Within DFT-r2SCAN, Sc₂Mg₂InGa in P-6m2 is found to have an absorption of a small sphere in water (400 to 700 nm) of 16 μm²/μm³ and an absorption of a small sphere in water (700 to 1350 nm) of 5.6 μm²/μm³. Within DFT-r2SCAN, CuAuZn₆ in P-1 is found to have an absorption of a small sphere in water (400 to 700 nm) of 11 μm²/μm³ and an absorption of a small sphere in water (700 to 1350 nm) of 3.5 μm²/μm³. Within DFT-r2SCAN, Mg₂Ir₂Ge in Immm is found to have an absorption of a small sphere in water (400 to 700 nm) of 21 μm²/μm³ and an absorption of a small sphere in water (700 to 1350 nm) of 7.5 μm²/μm³. PdSe₂ (palladium diselenide) in R-3m was studied in r2SCAN+rVV10, where its absorption of a small sphere in water (400 to 700 nm) equals 14 μm²/μm³ and its absorption of a small sphere in water (700 to 1350 nm) equals 3.7 μm²/μm³. Within DFT-r2SCAN, CaScPt in Pnma is found to have an absorption of a small sphere in water (400 to 700 nm) of 26 μm²/μm³ and an absorption of a small sphere in water (700 to 1350 nm) of 6.5 μm²/μm³. Within DFT-r2SCAN, MnNiAl2 in P4/mmm is found to have an absorption of a small sphere in water (400 to 700 nm) of 16 μm²/μm³ and an absorption of a small sphere in water (700 to 1350 nm) of 9.2 μm²/μm³. Within DFT-r2SCAN, Hf2IrPd in Fm-3m is found to have an absorption of a small sphere in water (400 to 700 nm) of 25 μm²/μm³ and an absorption of a small sphere in water (700 to 1350 nm) of 4.8 μm²/μm³. Within DFT-r2SCAN, La₃MgNi₈ in R3m is found to have an absorption of a small sphere in water (400 to 700 nm) of 13 μm²/μm³ and an absorption of a small sphere in water (700 to 1350 nm) of 4.3 μm²/μm³. Within DFT-r2SCAN, ScVSi in P4/nmm is found to have an absorption of a small sphere in water (400 to 700 nm) of 15 μm²/μm³ and an absorption of a small sphere in water (700 to 1350 nm) of 4.6 μm²/μm³. Within DFT-r2SCAN, Y₆SbAs₂P₃ in C2/m is found to have an absorption of a small sphere in water (400 to 700 nm) of 12 μm²/μm³ and an absorption of a small sphere in water (700 to 1350 nm) of 4.4 μm²/μm³. LuRhAl in Pnma was studied in DFT-r2SCAN, where its absorption of a small sphere in water (400 to 700 nm) equals 16 μm²/μm³ and its absorption of a small sphere in water (700 to 1350 nm) equals 4.7 μm²/μm³. Within DFT-r2SCAN, Sr₅Au₅Zn₂ in C2/m is found to have an absorption of a small sphere in water (400 to 700 nm) of 33 μm²/μm³ and an absorption of a small sphere in water (700 to 1350 nm) of 6.5 μm²/μm³. Ba₂Pt₃Ga in Pmm2 was studied in DFT-r2SCAN, where its absorption of a small sphere in water (400 to 700 nm) equals 15 μm²/μm³ and its absorption of a small sphere in water (700 to 1350 nm) equals 6.7 μm²/μm³. Sc₂RhGa₂ in C2/m was studied in DFT-r2SCAN, where its absorption of a small sphere in water (400 to 700 nm) equals 19 μm²/μm³ and its absorption of a small sphere in water (700 to 1350 nm) equals 5.2 μm²/μm³. o-Ni₄B₃ was studied in DFT-r2SCAN, where its absorption of a small sphere in water (400 to 700 nm) equals 16 μm²/μm³ and its absorption of a small sphere in water (700 to 1350 nm) equals 3.9 μm²/μm³. CrFe₄Pd in F-43m was studied in DFT-r2SCAN, where its absorption of a small sphere in water (400 to 700 nm) equals 13 μm²/μm³ and its absorption of a small sphere in water (700 to 1350 nm) equals 3.8 μm²/μm³.